orthorhombic Mg₂NiS₃O [Amm2, #38] by PBEsol+DMFT -> maximum long-time d-shell magnetic moment in the paramagnetic phase 0.071 μ_B, max. d-shell μ_inst 1.084 μ_B, quasiparticle mass renormalisation 1.112
tetragonal intermetallic Rh₃Pt₁₂Cu [P4/mmm, #123] by PBEsol+DMFT -> maximum long-time d-shell magnetic moment in the paramagnetic phase 0.287 μ_B, max. d-shell μ_inst 1.300 μ_B
MnRh2Al3 [P4/mmm], (110) surface, 8.3 Å film by PBEsol+DMFT -> maximum long-time d-shell magnetic moment in the paramagnetic phase 3.071 μ_B, max. d-shell μ_inst 3.309 μ_B
chi-WCo₃ by PBEsol+DMFT -> maximum long-time d-shell magnetic moment in the paramagnetic phase 0.239 μ_B, max. d-shell μ_inst 1.462 μ_B
rhombohedral intermetallic MnFe₂Sn [R3̄m, #166] by PBEsol+DMFT -> maximum long-time d-shell magnetic moment in the paramagnetic phase 3.015 μ_B, max. d-shell μ_inst 3.284 μ_B
FeCo3B4 [Pm] by PBEsol+DMFT -> maximum long-time d-shell magnetic moment in the paramagnetic phase 0.632 μ_B, max. d-shell μ_inst 1.800 μ_B
Ni2AuCu [P4mm] by PBEsol+DMFT -> maximum long-time d-shell magnetic moment in the paramagnetic phase 0.341 μ_B, max. d-shell μ_inst 1.020 μ_B, quasiparticle mass renormalisation 2.328
Pd7Ni [Fm-3m], neutral Pd vacancy (next to 12 Pd), 32-atom cell by PBEsol+DMFT -> maximum long-time d-shell magnetic moment in the paramagnetic phase 0.896 μ_B, max. d-shell μ_inst 1.044 μ_B
orthorhombic lead(II,IV) oxide (Pb₃O₄) [Pbam, #55], Cu_Pb (site 2 of 2), on 1 of 12 sublattice sites by PBEsol+DMFT -> maximum long-time d-shell magnetic moment in the paramagnetic phase 0.844 μ_B, max. d-shell μ_inst 0.940 μ_B
orthorhombic ScZnRhO₄ (scandium zinc rhodium oxide) [Imma, #74] by PBEsol+DMFT -> maximum long-time d-shell magnetic moment in the paramagnetic phase 0.000 μ_B, max. d-shell μ_inst 1.024 μ_B
hexagonal Y₃IrCuNiAl₃ [P6̄, #174] by PBEsol+DMFT -> maximum long-time d-shell magnetic moment in the paramagnetic phase 0.041 μ_B, max. d-shell μ_inst 1.008 μ_B, quasiparticle mass renormalisation 1.022
hexagonal barium nickelate (BaNiO₃) [P6₃mc, #186], Ti_Ba, on 1 of 6 sublattice sites by PBEsol+DMFT -> maximum long-time d-shell magnetic moment in the paramagnetic phase 0.718 μ_B, max. d-shell μ_inst 1.283 μ_B
monoclinic Ag₂Cr₂SnS₆ (silver chromium tin sulfide) [C2/m, #12], (110) slab, film 10.3 angstroms in thickness by PBEsol+DMFT -> maximum long-time d-shell magnetic moment in the paramagnetic phase 3.092 μ_B, max. d-shell μ_inst 3.312 μ_B
trigonal intermetallic RhCo [P3̄m1, #164] by PBEsol+DMFT -> maximum long-time d-shell magnetic moment in the paramagnetic phase 0.871 μ_B, max. d-shell μ_inst 1.671 μ_B, quasiparticle mass renormalisation 2.031
trigonal MgCuS₂ (magnesium copper sulfide) [P3m1, #156], (112̄0) slab, film 5.7 angstroms in thickness by PBEsol+DMFT -> maximum long-time d-shell magnetic moment in the paramagnetic phase 0.069 μ_B, max. d-shell μ_inst 0.590 μ_B, quasiparticle mass renormalisation 1.046
tetragonal GdCo₉Si₂ (gadolinium cobalt silicide) [I4₁/amd, #141] by PBEsol+DMFT -> maximum long-time d-shell magnetic moment in the paramagnetic phase 0.461 μ_B, max. d-shell μ_inst 1.479 μ_B
orthorhombic La₄CoSb₂ (lanthanum cobalt antimonide) [Cmmm, #65] by PBEsol+DMFT -> maximum long-time d-shell magnetic moment in the paramagnetic phase 0.047 μ_B, max. d-shell μ_inst 1.372 μ_B, quasiparticle mass renormalisation 1.036
tetragonal ZrCoSi (zirconium cobalt silicide) [P4/nmm, #129] by PBEsol+DMFT -> maximum long-time d-shell magnetic moment in the paramagnetic phase 0.162 μ_B, max. d-shell μ_inst 1.393 μ_B, quasiparticle mass renormalisation 1.168
tetragonal intermetallic MnPt₈ [I4/mmm, #139], Mn_Pt⁰ (next to 1 Mn and 11 Pt), 27-atom supercell by PBEsol+DMFT -> maximum long-time d-shell magnetic moment in the paramagnetic phase 3.995 μ_B, max. d-shell μ_inst 4.098 μ_B
monoclinic FeNi₅B₄ (iron nickel boride) [C2/m, #12] by PBEsol+DMFT -> maximum long-time d-shell magnetic moment in the paramagnetic phase 1.207 μ_B, max. d-shell μ_inst 1.998 μ_B, quasiparticle mass renormalisation 2.167
YCr2O6 [P-31m] by PBEsol+DMFT -> maximum long-time d-shell magnetic moment in the paramagnetic phase 1.315 μ_B, max. d-shell μ_inst 2.044 μ_B
orthorhombic CaRhFeP₂ (calcium rhodium iron phosphide) [F222, #22] by PBEsol+DMFT -> maximum long-time d-shell magnetic moment in the paramagnetic phase 0.458 μ_B, max. d-shell μ_inst 1.756 μ_B, quasiparticle mass renormalisation 1.379
MnGaGe [P4/nmm], Pt substituting for Ga, 1 in 8 by PBEsol+DMFT -> maximum long-time d-shell magnetic moment in the paramagnetic phase 2.072 μ_B, max. d-shell μ_inst 2.662 μ_B
cubic intermetallic CrRh₇ [Fm3̄m, #225] by PBEsol+DMFT -> maximum long-time d-shell magnetic moment in the paramagnetic phase 2.528 μ_B, max. d-shell μ_inst 3.120 μ_B